| compound | symmetry | case | functional | remark | result |
|---|---|---|---|---|---|
| 4H-AlN | - | C_{N}, site 2a at 0 0 0.31 | r2SCAN with HSE06 band edges | - | E_ZPL (electron capture, initial charge 0) 3.34 eV; structural relaxation energy after a defect of charge 0 captures an electron 0.77 eV; mean phonon energy of the q → q − 1 electron-capture transition with q = 0 83 meV; lower limit on the Huang–Rhys factor for electron capture by a center of charge 0 9.3; classical NMP barrier (e⁻ capture, initial charge state 0) 2.14 eV; emission maximum assuming radiative electron capture by a center of charge 0 2.57 eV |
| TiSnO4 | I41md | O vacancy, site 8b at 0 0.2 0.24 | r2SCAN with HSE06 band edges | further charges may be stable | no-phonon line energy for hole trapping by the defect in charge state 0 2.41 eV; E_rel (h⁺ capture at q = 0) 1.23 eV; average phonon energy for hole capture in charge state 0 56 meV; lower bound on the HR factor for hole capture at charge 0 22.1; classical barrier ΔE_b for non-radiative hole capture in the 0 charge state 0.28 eV; emission peak energy for radiative hole capture in charge state 0 1.18 eV |
| YVO4 | I41/amd | Mo on V's site | DD-RSH-CAM | further charges may be stable | no-phonon line energy for hole trapping by the defect in charge state 0 4.64 eV; E_rel (h⁺ capture at q = 0) 1.43 eV; average phonon energy for hole capture in charge state 0 89 meV; lower bound on the HR factor for hole capture at charge 0 16.1; classical barrier ΔE_b for non-radiative hole capture in the 0 charge state 1.81 eV; emission peak energy for radiative hole capture in charge state 0 3.21 eV |
| MgGa2GeN4 | I-42m | Ga on Ge's site | r2SCAN with HSE06 band edges | further charges may be stable | E_ZPL (electron capture, initial charge 0) 2.61 eV; structural relaxation energy after a defect of charge 0 captures an electron 0.48 eV; mean phonon energy of the q → q − 1 electron-capture transition with q = 0 61 meV; lower limit on the Huang–Rhys factor for electron capture by a center of charge 0 7.9; classical NMP barrier (e⁻ capture, initial charge state 0) 2.35 eV; emission maximum assuming radiative electron capture by a center of charge 0 2.13 eV |